crystal & system & theory & remark & defect-induced chemical shift of the indium 3d binding energy (initial state, one atom, higher-valued of 2 environments at 2.8 Å from the defect centre) [eV] & defect-induced chemical shift of the oxygen 1s binding energy (initial state, one atom, lower-valued of 2 environments at 2.9 Å from the defect centre) [eV] & defect-induced chemical shift of the oxygen 1s binding energy (initial state, one atom, higher-valued of 2 environments at 2.9 Å from the defect centre) [eV] & initial-state shift in the 1s binding energy of one oxygen atom caused by the defect centered 3.3 Å away [eV] & initial-state shift in the 2p binding energy of one zinc atom caused by the defect centered 3.4 Å away [eV] & initial-state shift in the 1s binding energy of one oxygen atom caused by the defect centered 3.4 Å away [eV] \\
\hline
amorphous Al2O3/amorphous In3GaZn2O8 heterostructure & W on In's site with added H (charge +4; 7.1 Å into the amorphous In3GaZn2O8 from the interface; nearest its centre are O at 0.9 Å, W at 1.5 Å and H at 1.5 Å) in a stack & PBEsol on HSE06 geometries & atoms' shifts narrowly missed their lab check; one small model of the interface; includes a wider rearrangement of the stack & 1.25 & 0.86 & 1.59 & 1.00 & 1.24 & 1.35 \\